Calculated properties

Q: What does HSE06 on r2SCAN geometries give for an In atom (bonded to 5 O at 2.07 to 2.37 Å) in low-density amorphous InGaZnO4 (4.75 g/cm³) (quenched sample no. 5, free of defects) (remark: such values missed their lab check, which had only other elements; a learned potential made the glass)?
A: The nuclear quadrupole interaction constant C_Q(¹¹⁵In) is 268 MHz.

Q: What does r2SCAN+rVV10 give for the ligand transfer F* + AlCl2(CH3) → Cl* + AlFCl(CH3), which hands Cl to a top Si atom (originally bonded to 3 O and 1 F) on α-cristobalite SiO2(101) at a surface fluorine density of 4.9 nm⁻² (simulation cell with a 1.63 nm² cross-section parallel to the surface) (remark: this method missed its lab check on barriers; a higher saddle may lie on the way)?
A: The activation barrier relative to the adsorbed state is 0.86 eV, the ΔETS (relative to the separated reactants) is 0.19 eV, the transition-state energy relative to the adsorbed products is 0.23 eV and the overall barrier height with desorption, max(Ej − Ei) for state j after state i is 0.98 eV.

Task: estimate the rev-vdW-DF2 result for CH adsorbed on Al-terminated Al3Ti(110) (remark: this method missed its lab check).
Answer: formation energy ΔEf with respect to gaseous CH4 and H2 1.20 eV

Task: estimate the r2SCAN+rVV10//rev-vdW-DF2 result for the reaction HMe-amd* → Me-amd* + H* on Cu(111) (HMe-amd: N,N'-dimethylacetamidine, Me-amd: N,N'-dimethylacetamidinate) (remark: not checked against measurements).
Answer: reaction energy with each species adsorbed separately -0.19 eV

Task: estimate the PBEsol on r2SCAN+rVV10 geometries result for a freestanding (011)-oriented HfO2 thin film 8 cation layers thick, cut from the ferroelectric orthorhombic Pca2_1 phase (top and bottom surfaces each losing 1 O per 37 Å² cell and gaining 2 Cl per O lost, polar direction c) (remark: not checked against measurements; includes the effect of the field from its faces' net charge; it may have no barrier to the lower form; only metastable).
Answer: slab excess energy over the bulk crystal and isolated HCl and H2O at 0 K, divided by the combined area of both faces 0.800 J/m² and formation energy relative to bulk monoclinic P21/c and gas-phase HCl and H2O at 0 K 291.9 meV per cation

Task: estimate the harmonic transition-state theory on RPBE//rev-vdW-DF2 result for C2H5* + O* → CH3CH* + OH* on Ru(10-15).
Answer: log10 of the forward rate constant in site⁻¹ s⁻¹ at 200 °C and unit coverages -5.1, log10 of the forward rate constant in site⁻¹ s⁻¹ at 300 °C and unit coverages -2.0, log10 of the forward rate constant in site⁻¹ s⁻¹ at 400 °C and unit coverages 0.3 and log10(k_rev/s⁻¹) at 300 °C, per site at unit coverages -1.8

Task: estimate the r2SCAN-D4//ωB97X-D3(BJ) result for the gas-phase dissociative ionization e⁻ + YCl3(OMe2) → YCl2(OMe2)⁺ + Cl + 2 e⁻ (remark: not checked against measurements).
Answer: thermochemical threshold at 0 K 11.03 eV

Q: What does r2SCAN give for Zn at the Σ5 (210)[001] symmetric tilt grain boundary in fcc Rh (substituting on the most compressed Rh site, one solute atom per 0.81 nm²) (remark: this method missed its lab check)?
A: The dopant or impurity segregation energy, bulk Rh substitutional site as zero (negative if trapped) is -0.08 eV.

Task: estimate the LAK on r2SCAN geometries result for an In atom (neighbours O at 2.05, 2.11, 2.11, 2.19 and 2.55 Å; nearest metal Zn at 3.05 Å; 4.22 Å from the defect) at an O vacancy (charge +1; the missing O was bonded to 1 In, 1 Ga and 1 Zn; nearest metals Ga at 1.7 Å, Zn at 1.9 Å, In at 2.1 Å, In at 3.2 Å and Ga at 3.3 Å) in non-crystalline In–Ga–Zn oxide with [In]:[Ga]:[Zn] = 4:2:3 (remark: a learned potential made the glass; this form is never the stable one in HSE06).
Answer: local s spin magnetization inside the PAW sphere 0.001 electrons, p-projected spin density integrated over the atomic PAW sphere 0.000 electrons and nd↑ − nd↓ in the atom's PAW sphere 0.000 electrons

Q: What does rev-vdW-DF2 give for CH3NH2* → CH3* + NH2* over the Si-terminated (011) facet of IrSi (b < a < c)?
A: The stretched C-N bond length in the TS geometry (bond breaking) is 2.30 Å, the TS imaginary mode frequency with a frozen slab (absolute value) is 478 cm⁻¹, the q_Bader(ads) at the TS is -0.40 e and the ZPE correction to the forward barrier is -0.17 eV.